crystal & symmetry & case & functional & result \\
\hline
GeSiC$_2$ & P$\bar{4}$m2 & (001)-plane biaxial strain: +2% & TASK & theoretical smallest valence-to-conduction band gap at the same k-point 2.400 eV \\
Na$_2$ZnSiSe$_4$ & I$\bar{4}$ & - & DSH & theoretical smallest valence-to-conduction band gap at the same k-point 4.029 eV \\
ZnZrO$_3$ (zinc zirconate) & R$\bar{3}$ & - & PBEsol+U & theoretical smallest valence-to-conduction band gap at the same k-point 4.121 eV \\
Li$_2$Ba$_2$PAs & P$\bar{6}$m2 & - & DFT (LDA) & theoretical smallest valence-to-conduction band gap at the same k-point 0.769 eV \\
YSeF (yttrium selenide fluoride) & P4/nmm & - & DFT-HSE06 & theoretical smallest valence-to-conduction band gap at the same k-point 1.867 eV \\
CaH2 & P42/mnm & - & DFT-HSE06 & theoretical smallest valence-to-conduction band gap at the same k-point 4.011 eV \\
K4GaBr5 & I4 & - & DFT-HSE06 & theoretical smallest valence-to-conduction band gap at the same k-point 4.340 eV \\
Al3As2Sb & I-4m2 & - & TASK & theoretical smallest valence-to-conduction band gap at the same k-point 2.347 eV \\
Sn3Si2 & I41/amd & - & mTASK & theoretical smallest valence-to-conduction band gap at the same k-point 0.369 eV \\
ScSi2NbO8 & I-4m2 & - & DFT-HSE06 & theoretical smallest valence-to-conduction band gap at the same k-point 4.700 eV \\
ScSnIO6 & P312 & +2.4% biaxial strain in the (0001) plane, other dimensions held & DFT-HSE06 & theoretical smallest valence-to-conduction band gap at the same k-point 2.458 eV \\
In$_4$AlGaP$_2$As$_4$ & Cm & (001)-plane biaxial strain: +0.75% & DFT-HSE06 & theoretical smallest valence-to-conduction band gap at the same k-point 0.846 eV; E$_{strain}$ 1.290 meV/atom; mean biaxial stress (tension positive) 1.062 GPa \\